| formula | system | theory | remark | result |
|---|---|---|---|---|
| free-standing (001) slab of polar orthorhombic (Pca21) Hf0.5Zr0.5O2 with 6 cation layers | polar axis c, Hf and Zr in alternate planes, with 2 × (O added as a peroxide) on each face per 26 Å² cell, faces named by its polarization as cut | LDA on r²SCAN+rVV10 geometries | not checked against measurements; the film left that phase as it relaxed, and what it became depends on the search; rough, as the bare film leaves this phase | energy change from the bare film (per O added as a peroxide, taking up O2, negative if favorable) -0.100 eV |
| free-standing (010) slab of polar orthorhombic (Pca21) HfO2 with 6 cation layers | polar along c, each face carrying 1 H2O per 26 Å² surface cell | r²SCAN on r²SCAN+rVV10 geometries | the same calculation in r2SCAN+rVV10 missed its lab check; the bare film is only metastable | energy change from the bare film (per H2O taken up, negative if favorable) -1.994 eV |
| a free-standing (001) film of 8 cation layers cut from polar orthorhombic (Pca21) ZrO2 | polar axis c, with 1 × (F⁻ added on the positive face and O replaced by F on the negative face) per 27 Å² cell | one-shot HSE06 on r²SCAN+rVV10 orbitals and geometries | not checked against measurements; rough, as the bare film leaves this phase | energy change from the bare film (per pair of charges put on the faces, taking up HF and giving off H2O, negative if favorable) -0.883 eV |